First-principles data

HgZnSTe [Pmm2, orthorhombic]
functional: DFT-PBE
lowest Γ-point phonon frequency excluding acoustic modes (imaginary reported as negative): 30.02 cm⁻¹

w-BN, (0001) plane strained biaxially by +0.75%
functional: GFN1-xTB (tight binding)
lowest Γ-point phonon frequency excluding acoustic modes (imaginary reported as negative): 454.2 cm⁻¹

WO$_3$ [P4/nmm, tetragonal], uniaxial strain ε = +2% along [110]
functional: PET-MAD-S 1.6 (machine-learned potential)
lowest Γ-point phonon frequency excluding acoustic modes (imaginary reported as negative): -240.9 cm⁻¹

ordered KCl$_{0.5}$Br$_{0.5}$ [R$\bar{3}$m, rhombohedral], (0001) plane strained biaxially by -3%
functional: MACE-MPA-0+D3(BJ) (machine-learned potential)
lowest Γ-point phonon frequency excluding acoustic modes (imaginary reported as negative): 86.39 cm⁻¹

A-type Gd$_2$O$_3$, uniaxial strain ε = -3% along [1$\bar{1}$00]
functional: DFT-r2SCAN
lowest Γ-point phonon frequency excluding acoustic modes (imaginary reported as negative): 103.3 cm⁻¹

NaLuBiI [P4/mmm]
functional: MACE-MPA-0 (machine-learned potential)
lowest Γ-point phonon frequency excluding acoustic modes (imaginary reported as negative): 36.48 cm⁻¹

BaPbTi2O6 [P4mm], on the lattice of SrPbTi2O6
functional: DFT-PBEsol
lowest Γ-point phonon frequency excluding acoustic modes (imaginary reported as negative): 24.12 cm⁻¹
relative permittivity ε$_r$ (electronic contribution, averaged over directions): 7.101
directionally averaged long-wavelength refractive index: 2.665

InBN$_2$ [Pmma, orthorhombic]
functional: rVV10
lowest Γ-point phonon frequency excluding acoustic modes (imaginary reported as negative): -162.9 cm⁻¹